crystal & symmetry & theory & calculated widest gap near the Fermi level [eV] & calculated gap between filled and empty levels [eV] \\
\hline
SnSiO4 & Cmmm & DFT (LDA) & 2.488 & 2.488 \\